RbHI2 [C2/c] by DD-r2SCANH → theoretical band gap E_g 6.18 eV
CdB2SiO6 [R-3], on the lattice of CdB2GeO6 by B1WC → theoretical band gap E_g 5.21 eV
BaCaBeN2 [Cmcm] by DSH+SOC → theoretical band gap E_g 2.37 eV
ordered Cd0.6Mg0.4S [I-4m2] by HSE06 → theoretical band gap E_g 2.90 eV
Y2SiS [I4_1/amd] by LDA → theoretical band gap E_g 0.00 eV
SrCu2 [Fd-3m] by optPBE-vdW → theoretical band gap E_g 0.00 eV
CuScSn [P63mc] by HSE06 → theoretical band gap E_g 0.00 eV
SiC [Cmmm], +1.6% biaxial strain parallel to (001), zero out-of-plane strain by PBEsol+D3(BJ) → theoretical band gap E_g 0.00 eV [observed: unstrained SiC (6H, P63mc): band gap 3.05 eV (approximate)]
MgY2Cu [P4/mmm], on the lattice of MgY2Ag by LDA → theoretical band gap E_g 0.00 eV
Zr3InN [Pm-3m] by HSE06 → theoretical band gap E_g 0.00 eV
HfWTi2Si4 [Pm] by HSE06 → theoretical band gap E_g 0.00 eV
Cd3Zn3SeTe5 [P3m1], external pressure of 0.5 GPa by GGA-PBEsol → theoretical band gap E_g 0.26 eV
Sr2CuPdCl8 [Fmmm] by HSEsol (remark: not the ground state) → theoretical band gap E_g 2.17 eV
Sc2PdPtZn [Cm] by HISS → theoretical band gap E_g 0.00 eV
SiGeCl4 [Pmn21] by DSH → theoretical band gap E_g 4.14 eV
LiRuO3 [P2_1/m] by PBEsol+SOC → theoretical band gap E_g 0.00 eV